First-principles data

* hydrogen interstitial (H_i) in the vicinity of the monolayer WSe2/a-HfO2 interface, 0.3 Å into the monolayer WSe2 from interface 1, bonded to 1 O at charge +1, bonded to 1 Hf at charge -1: HSE06+D3(BJ) (remark: one site in one model; a metastable level; its depth differs with its charge; this method missed its lab check; includes rebonding) vertical level above valence band of monolayer WSe2 (charge 0 to -1) 0.34 eV, lattice relaxation energy following the vertical 0 → -1 transition 0.32 eV, mass-weighted atomic displacement on charge capture or emission, ΔQ (0/-1) 14.5 amu^½ Å